Simulation summary

- RuPdGa2 (space group Fm-3m): DFT-r2SCAN interband ε2 (3 eV) 8.9, interband ε2 (5 eV) 6.9
- MgPt6Sb (space group P4/mmm): DFT-r2SCAN interband ε2 (3 eV) 19, interband ε2 (5 eV) 7.9